First-principles data

## thallium yttrium uranium selenide Tl3Y2USe6 (C2/m)
r2SCAN+rVV10 results
density of states effective mass for electrons: 3.1 mₑ
effective density of states in the conduction band at 300 K: 1.4e+20 per cm³
splitting between the lowest CB and the next like-spin CB: 0.03 eV
effective hole mass: 39 mₑ
m_h* (DOS): 16 mₑ
hole effective density of states (Nv) at 300 K: 1.7e+21 per cm³

## BaMnSnF6 (P3)
r2SCAN+U results
density of states effective mass for electrons: 1.8 mₑ
effective density of states in the conduction band at 300 K: 6e+19 per cm³
splitting between the lowest CB and the next like-spin CB: 0.44 eV
effective hole mass: 29 mₑ
m_h* (DOS): 22 mₑ
hole effective density of states (Nv) at 300 K: 2.7e+21 per cm³

## rubidium chromium plutonium selenide Rb3Cr2PuSe6 (C2/m)
r2SCAN+rVV10 results
density of states effective mass for electrons: 1.9 mₑ
effective density of states in the conduction band at 300 K: 6.5e+19 per cm³
splitting between the lowest CB and the next like-spin CB: 0.13 eV
separation between the spin-up and spin-down conduction band minima: 0.87 eV
effective hole mass: 7.9 mₑ
m_h* (DOS): 2.7 mₑ

## Nd3S2Cl5 (P21/c)
r2SCAN+rVV10 results
density of states effective mass for electrons: 3.7 mₑ
effective density of states in the conduction band at 300 K: 1.8e+20 per cm³
E_CB2 − E_CB1: 0.00 eV
effective hole mass: 7.7 mₑ
m_h* (DOS): 9.1 mₑ
hole effective density of states (Nv) at 300 K: 6.9e+20 per cm³